| Compound | Symmetry | Method | Theoretical gap in the Hubbard-I limit, where it is zero or a 4f level sets it [eV] |
|---|---|---|---|
| hexagonal Sm3Y2CuBi3 | P63/mcm, no. 193 | PBEsol with Hubbard-I f levels | 0.0 |
| orthorhombic Eu2BeZnSi2 | Pmmn, no. 59 | PBEsol with Hubbard-I f levels | 0.0 |
| tetragonal europium arsenate | I41/amd, no. 141 | PBEsol with Hubbard-I f levels | 3.6 |
| hexagonal Sm5ZnBi3 | P63/mcm, no. 193 | PBEsol with Hubbard-I f levels | 0.0 |
| tetragonal BaEu2PtO5 | P4/mbm, no. 127 | PBEsol with Hubbard-I f levels | 2.1 |
| orthorhombic Cm2Mn2Ga | Immm, no. 71 | PBEsol with Hubbard-I f levels | 0.0 |
| hexagonal EuNi3Cu2 | P6/mmm, no. 191 | PBEsol with Hubbard-I f levels | 0.0 |
| SmCu5Sn | Pnma | PBEsol with Hubbard-I f levels | 0.0 |